Computed values

We ran r2SCAN on Li2PtH6 in Fm-3m and found that its density is 4.77 g/cm³, its energy above competing phases is -52 meV/atom and its cohesive energy is 2.96 eV/atom.